Calculated properties

According to PBEsol+DMFT, Hf2FeIr3 in Cmmm has a largest screened d-shell local moment in the paramagnetic phase of 1.866 μ_B and a largest instantaneous d-electron local moment of 2.342 μ_B. According to PBEsol+DMFT, Pr2Fe2O3Se2 in I4/mmm ((001)-plane biaxial strain: +1.5%) has a largest screened d-shell local moment in the paramagnetic phase of 3.759 μ_B and a largest instantaneous d-electron local moment of 3.795 μ_B. According to PBEsol+DMFT, hafnium niobium carbide (Hf4NbC4) in I4/m has a largest screened d-shell local moment in the paramagnetic phase of 0.164 μ_B, a largest instantaneous d-electron local moment of 1.694 μ_B and a mass enhancement m*/m of 1.065. At the PBEsol+DMFT level, Hf4NbN4 in I4/m shows a largest screened d-shell local moment in the paramagnetic phase of 0.104 μ_B, a largest instantaneous d-electron local moment of 1.665 μ_B and a mass enhancement m*/m of 1.052. At the PBEsol+DMFT level, nickel boride (Ni2B) in I4/mcm shows a largest screened d-shell local moment in the paramagnetic phase of 0.070 μ_B, a largest instantaneous d-electron local moment of 1.040 μ_B and a mass enhancement m*/m of 1.359. According to PBEsol+DMFT, MgMn3Se2Te2 in P3m1 (on the lattice of MgZn3Se2Te2) has a largest screened d-shell local moment in the paramagnetic phase of 4.795 μ_B and a largest instantaneous d-electron local moment of 4.816 μ_B. At the PBEsol+DMFT level, FeGe2SeTe2 in C2/m (remark: doubtful: the cell's symmetry or starting geometry may have kept it from a lower structure) shows a largest screened d-shell local moment in the paramagnetic phase of 2.762 μ_B and a largest instantaneous d-electron local moment of 2.872 μ_B. At the PBEsol+DMFT level, V3Mn5Co3Zn intermetallic in P3m1 shows a largest screened d-shell local moment in the paramagnetic phase of 0.622 μ_B, a largest instantaneous d-electron local moment of 2.096 μ_B and a mass enhancement m*/m of 1.526. According to PBEsol+DMFT, Ca2VRh3 intermetallic in R-3m has a largest screened d-shell local moment in the paramagnetic phase of 0.624 μ_B, a largest instantaneous d-electron local moment of 2.038 μ_B and a mass enhancement m*/m of 1.381. At the PBEsol+DMFT level, Fe4Pd4Pt5 intermetallic in I4/m shows a largest screened d-shell local moment in the paramagnetic phase of 2.808 μ_B and a largest instantaneous d-electron local moment of 2.967 μ_B. At the PBEsol+DMFT level, RuCo4NiGa2 intermetallic in R-3m shows a largest screened d-shell local moment in the paramagnetic phase of 0.849 μ_B, a largest instantaneous d-electron local moment of 1.646 μ_B and a mass enhancement m*/m of 2.442. At the PBEsol+DMFT level, lead titanium ruthenium oxide (PbTi2RuO6) in Fm-3m (at 8 GPa) shows a largest screened d-shell local moment in the paramagnetic phase of 3.802 μ_B and a largest instantaneous d-electron local moment of 3.829 μ_B. At the PBEsol+DMFT level, Ni5GaSe2 in I4/mmm (-3% biaxial strain in the (001) plane) shows a largest screened d-shell local moment in the paramagnetic phase of 0.070 μ_B, a largest instantaneous d-electron local moment of 1.022 μ_B and a mass enhancement m*/m of 1.387. At the PBEsol+DMFT level, Mn2Cl2BrI in R3m (-0.5% uniaxial strain along [0001]) shows a largest screened d-shell local moment in the paramagnetic phase of 4.880 μ_B and a largest instantaneous d-electron local moment of 4.892 μ_B. At the PBEsol+DMFT level, inverse trirutile WV2O6 (uniaxially strained by -1.5% along [100]) shows a largest screened d-shell local moment in the paramagnetic phase of 1.911 μ_B and a largest instantaneous d-electron local moment of 2.154 μ_B. At the PBEsol+DMFT level, HMnOI in Pmc21 (ε_biax = -3% in the (010) plane, all other strains zero) shows a largest screened d-shell local moment in the paramagnetic phase of 4.871 μ_B and a largest instantaneous d-electron local moment of 4.884 μ_B.